Calculated properties

rev-vdW-DF2 on r2SCAN+rVV10 geometries run on GeS2 glass, reaction Ge-S + H2O → Ge-OH + H-S of one molecule with one Ge-S bond, mean over 3 typical bonds (remark: barely checked against measurements; a learned potential made the glass; probably about 0.2 eV too low, to judge by coupled cluster on molecules; a higher saddle may lie on the way; at some sites a higher saddle may lie on the way) finished: transition-state energy (relative to the free gas and the empty glass) = 0.75 eV
rev-vdW-DF2//r2SCAN+rVV10 run on a-InGaZnO4 slab with 6.9 surface OH per nm², reaction [C4H9S]* + Ru(EtCp)2 → EtCp* + [C4H9S]Ru(EtCp) (Ru(EtCp)2 = bis(ethylcyclopentadienyl)ruthenium) at a full inhibitor layer of butanethiol (bound by BuSH + OH* → C4H9S* + H2O; 5.2 per nm²), less one molecule per cell,, 1.16 nm² cell (remark: not checked against measurements; a lower path may exist; from a constrained structure, not a true saddle; one patch of a glass that a learned potential made; the slab has a lower form) finished: transition-state energy (relative to the separated reactants) = 3.85 eV, activation barrier (from the adsorbed state) = 4.50 eV
rev-vdW-DF2 on r2SCAN+rVV10 geometries run on hydrogenated amorphous silicon carbonitride (SiCN:H) with 21% H (modelled as Si46N32C26H28), reaction Si-H + H2O → Si-OH + H2 of one molecule with one Si-H bond, lowest found in a search over such bonds (remark: barely checked against measurements; the glass is a bond-switching model; this glass's gap and easiest reactions may be those of defects; probably about 0.2 eV too low, to judge by coupled cluster on molecules) finished: transition-state energy (relative to the free gas and the empty glass) = 0.80 eV
rev-vdW-DF2//r2SCAN+rVV10 run on a-SiO2 slab with 4.1 surface OH per nm², reaction O-H* + Ru(dmbd)(CO)3 → O-Ru(CO)3(dmbd·H)* (Ru(dmbd)(CO)3 = tricarbonyl(2,3-dimethylbutadiene)ruthenium) at a full inhibitor layer of acetic acid (bound by AcOH + OH* → C2H3O2* + H2O; 3.4 per nm²), less one molecule per cell,, 1.45 nm² cell (remark: not checked against measurements; one patch of a glass that a learned potential made; the slab has a lower form) finished: transition-state energy (relative to the separated reactants) = 0.70 eV, activation barrier (from the adsorbed state) = 1.35 eV, reaction energy (from the separated reactants to the adsorbed products) = -0.26 eV
optB88-vdW//r2SCAN+rVV10 run on bare TiN(100), reaction MoF6 → MoF6* (between the inhibitors) at a full inhibitor layer of butylphosphonic acid (bound by BuPO3H2 → PC4H10O3* + ½ H2; 5.6 per nm²), less one molecule per cell,, 1.78 nm² cell (remark: not checked against measurements; the top may be a constrained point on the way into the layer) finished: transition-state energy (relative to the separated reactants) = -1.22 eV
PBE0-D3(BJ) on r2SCAN+rVV10 geometries run on hydrogenated amorphous silicon carbonitride (a-SiCN:H, 39 at.% H, Si36N22C28H54 cell), reaction Si-C + H2 → Si-H + H-C of one molecule with one Si-C bond, at one 1.95 Å bond picked for a low transition state, with the attacked Si bonded to 2 N and 2 C, and the leaving C to 1 H and 3 Si at angles of 85°, 108° and 122° to the bond (remark: barely checked against measurements; the glass is a bond-switching model; probably about 0.2 eV too low, to judge by coupled cluster on molecules) finished: transition-state energy (relative to the free gas and the empty glass) = 1.79 eV, activation barrier (from the molecule's lowest state beside the bond) = 1.95 eV
r2SCAN+rVV10 run on clean Ru(0001) surface, reaction HfI4 → HfI3* + I* at a full inhibitor layer of pyridine (bound by pyridine → pyridine*; 2.5 per nm²), 1.57 nm² cell (remark: not checked against measurements; from a constrained structure, not a true saddle; the inhibitors move aside, over an unknown barrier) finished: transition-state energy (relative to the separated reactants) = -1.72 eV, shift of the transition-state energy by the inhibitor (inhibited less uninhibited surface, each at its best site) = 3.85 eV
r2SCAN+rVV10 run on amorphous Si3N4 film surface with NH2 and NH site densities of 4.3 and 4.3 nm⁻², respectively, reaction [C2H3O2]* + RuCp2 → C5H5* + [C2H3O2]Ru(C5H5) (RuCp2 = bis(cyclopentadienyl)ruthenium) at a full inhibitor layer of acetic acid (bound by AcOH + NH2* → C2H3O2* + NH3; 4.3 per nm²), less one molecule per cell,, 1.16 nm² cell (remark: not checked against measurements; from a constrained structure, not a true saddle; its edge-sharing tetrahedra may be unusually reactive; one patch of a glass that a learned potential made; the slab has a lower form) finished: transition-state energy (relative to the separated reactants) = 4.04 eV, activation barrier (from the adsorbed state) = 4.89 eV
ωB97M-V//r2SCAN+rVV10 run on amorphous HfO2 with 6.7 OH per nm², reaction [C2H5O]* + Hf(NMe2)4 → NMe2* + [C2H5O]Hf(NMe2)3 (Hf(NMe2)4 = tetrakis(dimethylamido)hafnium) at a full inhibitor layer of ethanol (bound by EtOH + OH* → C2H5O* + H2O; 5.9 per nm²), less one molecule per cell,, 1.19 nm² cell (remark: not checked against measurements; a higher saddle may lie on the way; an unconfirmed saddle; one patch of a glass that a learned potential made) finished: transition-state energy (relative to the separated reactants) = 0.78 eV, activation barrier (from the adsorbed state) = 1.75 eV
RPBE//r2SCAN+rVV10 run on bare Mo(110), reaction C2H5O* + H2O → EtOH + OH* at a full inhibitor layer of ethanol (bound by EtOH → C2H5O* + ½ H2; 5.9 per nm²), 1.54 nm² cell (remark: r2SCAN+rVV10 missed its lab check on layers' densities and losses; a barrierless path may exist; the reference surface relaxed to a lower form) finished: transition-state energy (relative to the separated reactants) = 0.14 eV
r2SCAN+rVV10 run on Si30C10O55H30 supercell representing OSG (SiCOH) with 1 terminal methyl per 3 Si, reaction Si-CH3 + H2O → Si-OH + CH4 of one molecule with one Si-CH3 bond, at one 1.83 Å bond picked as typical, with the attacked Si bonded to O at 1.61, O at 1.63, O at 1.65 and C at 1.83 Å, and the leaving C to 3 H and 1 Si at angles of 110°, 111° and 112° to the bond (remark: barely checked against measurements; the glass is a bond-switching model; probably about 0.2 eV too low, to judge by coupled cluster on molecules) finished: transition-state energy (relative to the free gas and the empty glass) = 1.70 eV, activation barrier (from the molecule's lowest state beside the bond) = 2.14 eV
r2SCAN on r2SCAN+rVV10 geometries run on non-crystalline SiOₓ of composition x = 1.75 (Si40O70 cell), reaction Si-Si + H2O → Si-OH + H-Si of one molecule with one Si-Si bond, at one 2.29 Å bond picked for a low transition state and as typical, with the attacked Si bonded to 3 O and 1 Si, and the leaving Si to 3 O and 1 Si at angles of 100°, 109° and 120° to the bond (remark: barely checked against measurements; the glass is a bond-switching model; other bonds change too; probably about 0.2 eV too low, to judge by coupled cluster on molecules) finished: transition-state energy (relative to the free gas and the empty glass) = 1.87 eV, activation barrier (from the molecule's lowest state beside the bond) = 1.46 eV